Calculated properties

compound  symmetry  method  remark  result
fcc Al(110) deposited on tetragonal Si₃Ge(112) [diamond structure (110)], lattice match 4  -  r2SCAN+rVV10 with HSE06 band edges  this method failed a lab check: a barrier's change between two metals on one substrate  Schottky barrier Φn 0.477 eV; Schottky barrier Φp 0.347 eV
P-3m1 CaMg2N2(0001) on Pm-3m BaSnO3(100)  -  r2SCAN+rVV10 with HSE06 band edges  -  valence band discontinuity ΔEv (positive if higher in the film) 2.18 eV; conduction band discontinuity ΔEc (positive if higher in the film) 2.90 eV
rhombohedral MoS₂(0001)/tetragonal Cu₂HgSiTe₄(103)  -  r2SCAN+rVV10 with HSE06 band edges  -  valence band discontinuity ΔEv (positive if higher in the film) -0.733 eV; conduction band discontinuity ΔEc (positive if higher in the film) -0.0155 eV
cubic Sc₂O₃(100) with an orthorhombic BaBr₂(100) overlayer  -  r2SCAN+rVV10  -  work of interfacial separation 0.874 J/m^2; shortest interfacial contact distance 2.45 Å; interfacial dipole energy 0.557 eV
skutterudite CoSb₃(110) with a cubic AuZn(110) overlayer  -  r2SCAN+rVV10  -  shortest interfacial contact distance 2.34 Å
cuprite Cu₂O(110)/orthorhombic antiperovskite Sr₃SiO(100)  -  r2SCAN+rVV10 with HSE06 band edges  -  valence band discontinuity ΔEv (positive if higher in the film) -1.75 eV; conduction band discontinuity ΔEc (positive if higher in the film) -0.477 eV
cubic Si(110) with an InSe(0001) (P6̄m2) overlayer, lattice match 3  -  r2SCAN+rVV10  -  work of interfacial separation 0.661 J/m^2; shortest interfacial contact distance 2.27 Å; interfacial dipole energy 0.540 eV
C2/c SrAl4O7(001) on P-4m2 CdZnTe2(112) [zincblende (110)], fit 2  -  r2SCAN+rVV10 with HSE06 band edges  -  valence band discontinuity ΔEv (positive if higher in the film) -2.45 eV; conduction band discontinuity ΔEc (positive if higher in the film) 1.62 eV
hexagonal SrAgP(101̄0)/cubic Si(110), lattice match 3  -  r2SCAN+rVV10 with HSE06 band edges  -  valence band discontinuity ΔEv (positive if higher in the film) 0.415 eV; conduction band discontinuity ΔEc (positive if higher in the film) 0.242 eV
monoclinic TaTi₂C₂  C2/c  r2SCAN meta-GGA  -  magnetic moment 0.00 Bohr magnetons per atom
P4/nmm PrOI(001) on P63/m Si3N4(10-10)  -  r2SCAN+rVV10  -  work of interfacial separation 0.357 J/m^2; shortest interfacial contact distance 2.87 Å; interfacial dipole energy -1.33 eV
hexagonal PtSb(101̄1) deposited on cubic PbTe(100)  -  r2SCAN+rVV10 with HSE06 band edges  this method failed a lab check: a barrier's change between two metals on one substrate  Schottky barrier Φp 0.385 eV
Fm-3m YSe(100) on P4/nmm NdSF(001)  -  r2SCAN+rVV10  this method failed a lab check: work of separation  work of interfacial separation 1.33 J/m^2
Fm-3m GeTe(100) on P-4m2 AlInP2(100) [zincblende (110)]  -  r2SCAN+rVV10 with HSE06 band edges  -  valence band discontinuity ΔEv (positive if higher in the film) 0.678 eV; conduction band discontinuity ΔEc (positive if higher in the film) -1.23 eV
hexagonal BaAg₅(0001) with a cubic SrHg(111) overlayer  -  r2SCAN+rVV10  -  work of interfacial separation 1.76 J/m^2; shortest interfacial contact distance 2.96 Å; interfacial contact potential -1.56 eV
Im-3m W(110) on Pnma Bi2S3(100)  -  r2SCAN+rVV10  this method failed a lab check: work of separation  work of interfacial separation 2.75 J/m^2
monoclinic Pb₂O₃  P2₁/c  HSE06 hybrid DFT  -  theoretical Eg 2.00 eV
wurtz-stannite Cu₂ZnSiS₄(010)/hexagonal ZnS(101̄0) [4H polytype]  -  r2SCAN+rVV10 with HSE06 band edges  -  valence band discontinuity ΔEv (positive if higher in the film) 0.671 eV; conduction band discontinuity ΔEc (positive if higher in the film) -0.0706 eV
cuprite Cu₂O(110) with an orthorhombic Ca₂Si(011) overlayer  -  r2SCAN+rVV10  -  work of interfacial separation 3.02 J/m^2; shortest interfacial contact distance 2.24 Å; interfacial dipole energy -1.42 eV
sulvanite-type Cu₃VSe₄(100) with a zinc-blende BeTe(100) overlayer, lattice match 2  -  r2SCAN+rVV10  -  work of interfacial separation 0.770 J/m^2; shortest interfacial contact distance 2.31 Å; interfacial dipole energy 1.11 eV
orthorhombic ScAlN₂(100) [wurtzite (11-20)] with an orthorhombic BaZnF₄(110) overlayer, lattice match 2  -  r2SCAN+rVV10  -  work of interfacial separation 2.03 J/m^2; shortest interfacial contact distance 1.77 Å; interfacial dipole energy -1.21 eV
hexagonal MgB₂(0001) deposited on hexagonal CdS(101̄0)  -  r2SCAN+rVV10 with HSE06 band edges  this method failed a lab check: a barrier's change between two metals on one substrate  Schottky barrier Φn -0.202 eV; Schottky barrier Φp 2.39 eV
WSeS on HfS2  -  r2SCAN+rVV10  -  interlayer adhesion energy 15.6 meV/Å^2; interfacial distance 3.32 Å; interface dipole potential step -0.0212 eV
trigonal TiS₂(0001)/tetragonal NaMgAs(001)  -  r2SCAN+rVV10 with HSE06 band edges  -  valence band discontinuity ΔEv (positive if higher in the film) -0.329 eV; conduction band discontinuity ΔEc (positive if higher in the film) -1.47 eV
TiO₂(112) (I4₁/amd)/tetragonal AlInP₂(112) [zincblende (110)]  -  r2SCAN+rVV10 with HSE06 band edges  -  valence band discontinuity ΔEv (positive if higher in the film) -2.95 eV; conduction band discontinuity ΔEc (positive if higher in the film) -1.55 eV
P6/mmm LaGa2(0001) on Fm-3m ThO2(111)  -  r2SCAN+rVV10  -  shortest interfacial contact distance 2.04 Å; interfacial dipole energy 1.41 eV
P-6m2 MoP(0001) on Fm-3m SrF2(111)  -  r2SCAN+rVV10  -  shortest interfacial contact distance 2.32 Å; interfacial dipole energy 1.68 eV
cubic Rb₂TeCl₆(111)/trigonal Tm₂O₂S(0001)  -  r2SCAN+rVV10 with HSE06 band edges  4f levels left out  valence band discontinuity ΔEv (positive if higher in the film) -1.46 eV; conduction band discontinuity ΔEc (positive if higher in the film) -2.51 eV
cubic MgSe(100)/cubic InP(100)  -  r2SCAN+rVV10 with HSE06 band edges  -  valence band discontinuity ΔEv (positive if higher in the film) -0.757 eV; conduction band discontinuity ΔEc (positive if higher in the film) 0.398 eV
cubic Si(110) with a hexagonal CuScO₂(112̄0) overlayer  -  r2SCAN+rVV10  -  work of interfacial separation 1.74 J/m^2; shortest interfacial contact distance 1.70 Å; interfacial dipole energy -1.87 eV
orthorhombic SrZnO₂(001) with a tetragonal Sm₂O₂Te(101) overlayer, lattice match 2  -  r2SCAN+rVV10  -  work of interfacial separation 1.17 J/m^2; shortest interfacial contact distance 2.31 Å; interfacial dipole energy -1.49 eV
cubic GaAs(110)/tetragonal Bi₂O₂Te(103)  -  r2SCAN+rVV10 with HSE06 band edges  -  valence band discontinuity ΔEv (positive if higher in the film) -0.0320 eV; conduction band discontinuity ΔEc (positive if higher in the film) 1.07 eV